CdGeO3 perovskite in Pnma, at 600 K; r²SCAN; median free path ℓ of the phonons that carry heat 22 nm; median phonon group velocity (heat-carrying modes) 3.3 km s⁻¹; median lifetime of heat-carrying phonons 5.3 ps
BaTm₂O₄ in #62, 600 K; r²SCAN; median free path ℓ of the phonons that carry heat 19 nm; median phonon group velocity (heat-carrying modes) 2.5 km s⁻¹; median lifetime of heat-carrying phonons 6.8 ps
SrW₂O₆ in #12, 300 K; r2SCAN+U; median free path ℓ of the phonons that carry heat 22 nm; median phonon group velocity (heat-carrying modes) 2.3 km s⁻¹; median lifetime of heat-carrying phonons 9.6 ps
Nd2S3 in Pnma, at 300 K; r²SCAN; median free path ℓ of the phonons that carry heat 25 nm; median phonon group velocity (heat-carrying modes) 2.4 km s⁻¹; median lifetime of heat-carrying phonons 9.0 ps
BaBi₂O₆ in #162, 600 K; r²SCAN; median free path ℓ of the phonons that carry heat 10 nm; median phonon group velocity (heat-carrying modes) 1.9 km s⁻¹; median lifetime of heat-carrying phonons 5.7 ps
BaSr2As2 in P-3m1, at 300 K; r2SCAN+rVV10; median free path ℓ of the phonons that carry heat 22 nm; median phonon group velocity (heat-carrying modes) 2.2 km s⁻¹; median lifetime of heat-carrying phonons 9.3 ps
gadolinite-(Y) (Y₂Be₂FeSi₂O₁₀), 600 K; r2SCAN+U; median free path ℓ of the phonons that carry heat 17 nm; median phonon group velocity (heat-carrying modes) 4.0 km s⁻¹; median lifetime of heat-carrying phonons 3.9 ps
In₂CrTeO₈ in #65, 300 K; r²SCAN; median free path ℓ of the phonons that carry heat 55 nm; median phonon group velocity (heat-carrying modes) 3.6 km s⁻¹; median lifetime of heat-carrying phonons 13 ps
Ba₃MgPt₂O₉ in #194, 600 K; r²SCAN; median free path ℓ of the phonons that carry heat 12 nm; median phonon group velocity (heat-carrying modes) 2.4 km s⁻¹; median lifetime of heat-carrying phonons 5.2 ps
La₄N₂Te₂Se in #12, 300 K; r2SCAN+rVV10; median free path ℓ of the phonons that carry heat 16 nm; median phonon group velocity (heat-carrying modes) 1.9 km s⁻¹; median lifetime of heat-carrying phonons 9.6 ps
BiCdS₂Cl in #62, 300 K; r²SCAN; median free path ℓ of the phonons that carry heat 16 nm; median phonon group velocity (heat-carrying modes) 1.5 km s⁻¹; median lifetime of heat-carrying phonons 11 ps
SrNiP₂O₇ in #14, 300 K; r2SCAN+U; median free path ℓ of the phonons that carry heat 31 nm; median phonon group velocity (heat-carrying modes) 2.9 km s⁻¹; median lifetime of heat-carrying phonons 8.5 ps
Ba3SnO in Imma, at 300 K; r2SCAN+rVV10; median free path ℓ of the phonons that carry heat 2.2 nm; median phonon group velocity (heat-carrying modes) 1.6 km s⁻¹; median lifetime of heat-carrying phonons 1.7 ps
alpha-Sm₂S₃ in #62, 300 K; r²SCAN; median free path ℓ of the phonons that carry heat 25 nm; median phonon group velocity (heat-carrying modes) 2.4 km s⁻¹; median lifetime of heat-carrying phonons 9.7 ps
4H-SnSe₂, 300 K; r2SCAN+rVV10; median free path ℓ of the phonons that carry heat 33 nm; median phonon group velocity (heat-carrying modes) 2.2 km s⁻¹; median lifetime of heat-carrying phonons 10 ps
Ni3PdO6 in R3, at 300 K; r2SCAN+U; median free path ℓ of the phonons that carry heat 74 nm; median phonon group velocity (heat-carrying modes) 3.7 km s⁻¹; median lifetime of heat-carrying phonons 16 ps
KScTeSe in #160, 600 K; r2SCAN+rVV10; median free path ℓ of the phonons that carry heat 6.2 nm; median phonon group velocity (heat-carrying modes) 1.9 km s⁻¹; median lifetime of heat-carrying phonons 3.4 ps
spinel ZnAl₂Se₄, 600 K; r²SCAN; median free path ℓ of the phonons that carry heat 35 nm; median phonon group velocity (heat-carrying modes) 2.9 km s⁻¹; median lifetime of heat-carrying phonons 11 ps
ZnO in #160, 300 K; r²SCAN; median free path ℓ of the phonons that carry heat 110 nm; median phonon group velocity (heat-carrying modes) 2.8 km s⁻¹; median lifetime of heat-carrying phonons 40 ps
Zn2GeAs4 in Pnma, at 600 K; r²SCAN; median free path ℓ of the phonons that carry heat 44 nm; median phonon group velocity (heat-carrying modes) 2.2 km s⁻¹; median lifetime of heat-carrying phonons 19 ps
CoFeTa₄O₁₂ in #65, 600 K; r2SCAN+U; median free path ℓ of the phonons that carry heat 7.6 nm; median phonon group velocity (heat-carrying modes) 2.7 km s⁻¹; median lifetime of heat-carrying phonons 2.5 ps
stannite-type Cu₂MnSnS₄, 300 K; r²SCAN; median free path ℓ of the phonons that carry heat 140 nm; median phonon group velocity (heat-carrying modes) 2.4 km s⁻¹; median lifetime of heat-carrying phonons 54 ps
CrGeNbO₆ in #102, 600 K; r2SCAN+U; median free path ℓ of the phonons that carry heat 15 nm; median phonon group velocity (heat-carrying modes) 4.1 km s⁻¹; median lifetime of heat-carrying phonons 3.3 ps
Sr₆TiO₈ in #225, 300 K; r²SCAN; median free path ℓ of the phonons that carry heat 38 nm; median phonon group velocity (heat-carrying modes) 3.2 km s⁻¹; median lifetime of heat-carrying phonons 10 ps